Within DFT-PBEsol, Ti$_{4}$GeC$_{2}$Bi in No. 187 is found to have a bulk elastic modulus of 140 GPa.

The (10$\bar{1}$0) surface plane of Sr-Pd-In compound SrPd$_{2}$In in No. 194 (t$_{film}$ = 7.9 Å) was studied in r2SCAN+SOC, where its computed E$_{g}$ equals 0.00 eV.

The (111) surface plane of Mg$_{2}$Rh$_{6}$C (magnesium rhodium carbide) in No. 225 (t$_{film}$ = 13.6 Å) was studied in vdW-DF2, where its work function φ equals 5.02 eV.

A neutral Ti monovacancy (VTi) (site 1 of 2) in Ti$_{3}$WSi$_{8}$ (titanium tungsten silicide) in No. 21 (24-atom supercell, referenced to the pure elements) was studied in DFT (LDA) (remark: doubtful: it includes the strain energy of another functional's geometry), where its energy of formation equals 3.70 eV.

Within DFT-PBEsol, the (010) surface plane of Pd-Ni compound PdNi$_{3}$ in No. 12 (t$_{film}$ = 3.9 Å) is found to have a net spin moment of 0.68 Bohr magnetons per atom.

Within rVV10, Li$_{2}$IrBr$_{6}$ (lithium iridium bromide) in No. 162 is found to have a volume of 24.9 A^3/atom.

Sn$_{6}$Ge$_{3}$Si in No. 8 was studied in DFT-PBEsol, where its DOS near E$_{F}$ (about ±0.4 eV) equals 0.147 states/eV per atom.

Within DFT-PBEsol, the W-Pd compound WPd$_{4}$ in No. 166 is found to have a volume of 14.7 A^3/atom.

Within DFT-PBEsol, the Ru-Co-Ni-Al compound Ru$_{2}$CoNi$_{2}$Al$_{5}$ in No. 99 is found to have a single-crystal elastic constant C33 of 337.5 GPa, a single-crystal elastic constant C44 of 123.4 GPa, a Poisson's ratio (Hill) of 0.258, a polycrystalline longitudinal sound velocity of 6.983 km/s, a speed of sound (shear waves, polycrystal) of 3.987 km/s and a θ$_{D}$ from the mean sound velocity of 571.7 K.

the InAl$_{4}$As$_{4}$Sb (11$\bar{2}$0) surface in No. 160 (t$_{film}$ = 4.1 Å) was studied in HISS (remark: doubtful: it includes the strain energy of another functional's geometry), where its specific surface energy equals 0.59 J/m^2.

the Ag-Sn compound AgSn$_{4}$ in No. 68 was studied in DFT-PBEsol, where its heat of formation equals -0.02 eV atom⁻¹.

Within r2SCAN+SOC, a neutral C monovacancy (VC) (next to 1 Ta, 2 W and 3 Zr) in Zr$_{2}$TaWC$_{4}$ (zirconium tantalum tungsten carbide) in No. 10 (32-atom supercell, referenced to the pure elements) (remark: doubtful: it includes the strain energy of another functional's geometry) is found to have an energy of formation of 0.39 eV.

Within HSE12+SOC, the (010) surface of Cd2ZnS2Te in Imm2 (8.4 Å film) is found to have an E$_{vac}$ − E$_{VBM}$ of 5.71 eV.

Within PBEsol+U, the Cd$_{4}$ZnSeTe$_{4}$ (100) surface in No. 119 (t$_{film}$ = 9.0 Å) (remark: doubtful: it includes the strain energy of another functional's geometry) is found to have a specific surface energy of 0.28 J/m^2.

A neutral Y interstitial in Y2Ni4CuAs3 in P-4m2 (30-atom cell, from the pure elements) was studied in DFT (LDA) (remark: doubtful: it includes the strain energy of another functional's geometry), where its energy of formation equals 1.97 eV.

A neutral Ge-on-Sb antisite in Au2GeSb in R-3m (28-atom cell, from the pure elements) was studied in r2SCAN+rVV10, where its energy of formation equals 0.43 eV.

Re substituting for Ge in half-Heusler TiPtGe in F-43m (1 in 8) was studied in AM05, where its computed maximum bandgap in the neighbourhood of the Fermi energy equals 0.254 eV and its computed E$_{LUMO}$ − E$_{HOMO}$ equals 0.000 eV.

Ag9Cu in P4/mmm was studied in DFT-r2SCAN, where its heat of formation equals 0.02 eV atom⁻¹.

A neutral Se monovacancy (VSe) (site 8 of 8) in Pt$_{5}$SSe$_{8}$Te in No. 156 (45-atom supercell) was studied in r2SCAN+D3(BJ), where its average outward movement of the atoms coordinating the defect site equals 0.029 Å and its largest atomic shift in the host crystal equals 0.077 Å.

Within PBEsol+U, the (10$\bar{1}$0) surface plane of CsVI$_{3}$ (cesium vanadium iodide) in No. 194 (t$_{film}$ = 13.8 Å) (remark: not the ground state; doubtful: it includes the strain energy of another functional's geometry) is found to have a specific surface energy of 0.07 J/m^2.

Within DFT (LDA), Pb substituting for In (next to 4 Ga and 8 In) in In6GaBi in P4/mmm (1 in 24) (remark: doubtful: it includes the strain energy of another functional's geometry) is found to have a ΔE$_{sub}$ of 0.23 eV.

Within SevenNet-0 (machine-learned potential), the Ti-Ru-Rh-Al compound TiRu$_{3}$RhAl$_{3}$ in No. 99 is found to have a single-crystal elastic constant C44 of 64.56 GPa, a Poisson's ratio (Hill) of 0.360, a polycrystalline longitudinal sound velocity of 6.043 km/s, a speed of sound (shear waves, polycrystal) of 2.828 km/s and a θ$_{D}$ from the mean sound velocity of 394.5 K.

Within DFT-PBEsol, a neutral O interstitial (O$_{i}$) in Ca-Mg-Ag compound Ca$_{4}$MgAg$_{3}$ in No. 123 (32-atom supercell) is found to have a DOS near E$_{F}$ (about ±0.4 eV) of 0.682 states/eV per atom.

Within DFT-r2SCAN, the (100) surface of Cs2RbI3 in Immm (5.3 Å film) is found to have a computed E$_{g}$ of 4.40 eV.

Br substituting for Se (8-fold site) in Pd3Se2 in Cmcm (1 in 12) was studied in HISS, where its DOS near E$_{F}$ (about ±0.4 eV) equals 0.410 states/eV per atom.

Within DFT-HSE06, the epsilon1-Cu$_{3}$Ge (001) surface (t$_{film}$ = 4.5 Å) (remark: doubtful: it includes the strain energy of another functional's geometry) is found to have a specific surface energy of 0.90 J/m^2.

Within DFT-r2SCAN, a neutral Y monovacancy (VY) (site 1 of 2) in Y$_{3}$Sc$_{2}$InN$_{6}$ (yttrium scandium indium nitride) in No. 164 (48-atom supercell) is found to have an average outward movement of the atoms coordinating the defect site of 0.149 Å and a largest atomic shift in the host crystal of 0.154 Å.

Within DFT-PBEsol, As substituting for Te in ZnGaAlSe3Te in P1 (1 in 5) is found to have a ΔE$_{sub}$ of 1.17 eV.

Within DFT-HSE06, the (010) surface plane of Mg$_{2}$HgSe$_{3}$ (magnesium mercury selenide) in No. 9 (t$_{film}$ = 12.7 Å) is found to have an electron affinity χ of 4.08 eV.

Within DFT-PBEsol, CaPbMo$_{2}$O$_{8}$ (calcium lead molybdenum oxide) in No. 82 is found to have a static dielectric constant of 16.7.

Within r2SCAN+SOC, substitutional Pt on the Pd site (PtPd) (site 3 of 3) in Pd-Sn compound Pd$_{5}$Sn in No. 12 (1 of 30 replaced) is found to have a DOS near E$_{F}$ (about ±0.4 eV) of 0.737 states/eV per atom.

A neutral Zn-on-Al antisite (site 2 of 2) in WZnAl2 in I-4m2 (36-atom cell) was studied in DFT-r2SCAN, where its average outward movement of the atoms coordinating the defect site equals -0.015 Å and its largest atomic shift in the host crystal equals 0.066 Å.